Computed values

* Au4InSn2 (space group Pbam), Ag substituting for Au (next to 2 Au, 2 In and 3 Sn), 1 in 16: HSE06 substitution energy 0.4 eV
* tetragonal Co₂Fe₄SiSn (space group P-4m2), manganese on the iron site (13-fold site), site fraction 1/16: MACE-MPA-0 (machine-learned potential) substitution energy 0.2 eV
* triclinic Cd₇Se₃Te₄ (space group P1), arsenic on the tellurium site (site 2 of 4), site fraction 1/8: PET-OMat-S (machine-learned potential) substitution energy 1.2 eV
* HfZrV4 (space group F-43m), Ti substituting for Hf, 1 in 4: HSE06 (remark: doubtful: the cells may differ in a second way, such as a distortion that only some of them made, so their differences needn't come from the stated change) substitution energy -0.1 eV
* cubic Fe₄RhTa (space group F-43m), nickel on the iron site, site fraction 1/16: HSE06 (remark: doubtful: it includes the strain energy of another functional's geometry) substitution energy -0.5 eV
* monoclinic Sb₂TaZr₅ (space group C2/c), lead on the antimony site, site fraction 1/8: BEEF-vdW (remark: doubtful: it includes the strain energy of another functional's geometry) substitution energy 1.3 eV
* Rb2CrH5 (space group P4/mmm), Co substituting for Cr, 1 in 4: vdW-DF2 (remark: not the ground state) substitution energy 0.1 eV
* tetragonal Ru₄Sc₃V (space group P4/mmm), hafnium on the scandium site (14-fold site), site fraction 1/12: r2SCAN+SOC (remark: doubtful: it includes the strain energy of another functional's geometry) substitution energy -0.6 eV
* tetragonal FK₃O₄Se (space group I4/mcm), hydrogen on the fluorine site, site fraction 1/4: HSE06 substitution energy 5.1 eV
* rhombohedral BiCa₂O₆Sb (space group R3), lead on the bismuth site, site fraction 1/4: vdW-DF (remark: doubtful: it includes the strain energy of another functional's geometry) substitution energy 0.8 eV
* hexagonal AlMoNTi (space group P6₃mc), antimony on the molybdenum site, site fraction 1/8: PET-OMAD-S (machine-learned potential) substitution energy 3.6 eV
* orthorhombic Bi₃InS₆ (space group Cmc2₁), selenium on the sulfur site (site 1 of 4), site fraction 1/24: PBEsol substitution energy 0.2 eV
* Pd3In (space group Pm-3m), Co substituting for In, 1 in 8: MACE-MPA-0 (machine-learned potential) substitution energy 2.1 eV
* triclinic Ga₃In₅S₄Se₄ (space group P1), iodine on the selenium site (site 2 of 4), site fraction 1/8: LDA (remark: doubtful: it includes the strain energy of another functional's geometry) substitution energy 0.9 eV
* trigonal Be₃HgTe₆Zn₂ (space group P3m1), phosphorus on the tellurium site (next to 3 Be and 1 Zn), site fraction 1/18: PET-OMAD-S (machine-learned potential) substitution energy 1.0 eV
* trigonal GaNiPu (space group P31m), calcium on the plutonium site, site fraction 1/9: PBEsol (remark: not the ground state) substitution energy 0.4 eV
* ZrRhZnIn (space group F-43m), Ta substituting for Zr, 1 in 8: HSE06 (remark: doubtful: it includes the strain energy of another functional's geometry) substitution energy 1.1 eV
* B5P2AsSb2 (space group C2), Bi substituting for Sb, 1 in 8: r2SCAN+D3(BJ)-ATM (remark: doubtful: the cell isn't fully relaxed) substitution energy 1.1 eV
* hexagonal GST147 (space group P-3m1), platinum on the antimony site (site 1 of 2), site fraction 1/16: PBEsol (remark: doubtful: it includes the strain energy of another functional's geometry) substitution energy 0.7 eV
* cubic Ba₂O₆PdY (space group Fm-3m), scandium on the yttrium site, site fraction 1/4: MACE-MPA-0 (machine-learned potential) substitution energy 0.1 eV
* PdAl2 (space group Fm-3m), Sc substituting for Al, 1 in 16: r2SCAN+D3(BJ)-ATM substitution energy 0.0 eV
* BaPd4B (space group Pnma), Pt substituting for Pd (11-fold site), 1 in 16: HSE06 substitution energy -0.1 eV
* L12 Cu₃Pd, scandium on the palladium site, site fraction 1/8: MACE-MPA-0 (machine-learned potential) substitution energy -0.1 eV
* Cu3Au-type Ir₃Ti, silver on the iridium site, site fraction 1/24: HSE06 substitution energy 1.9 eV
* trigonal CdMgS₄Zn₂ (space group P3m1), silver on the cadmium site, site fraction 1/4: PET-OMAD-S (machine-learned potential) substitution energy 1.6 eV
* orthorhombic Ca₂NSrZn (space group Pmmm), barium on the strontium site, site fraction 1/6: optB88-vdW (remark: doubtful: it includes the strain energy of another functional's geometry) substitution energy 0.4 eV
* CuAsTe3 (space group P21), Bi substituting for As, 1 in 8: optB88-vdW (remark: doubtful: it includes the strain energy of another functional's geometry) substitution energy -0.4 eV
* hexagonal trinickel silicide (Ni₃Si) (space group P6₃/mmc), iron on the nickel site, site fraction 1/18: PBEsol substitution energy 0.5 eV
* ScCuSnS3 (space group P21/m), Cd substituting for Cu, 1 in 6: MACE-MPA-0 (machine-learned potential) substitution energy 0.5 eV
* tetragonal AgCu₆ (space group I4/mmm), indium on the silver site, site fraction 1/5: r2SCAN substitution energy -0.2 eV
* tetragonal CeP₂Ru₂ (space group I4/mmm), sulfur on the phosphorus site, site fraction 1/10: BEEF-vdW substitution energy 0.9 eV
* tetragonal Ni₄P₂Ti (space group P4₂/mnm), tellurium on the phosphorus site, site fraction 1/8: r2SCAN substitution energy 2.7 eV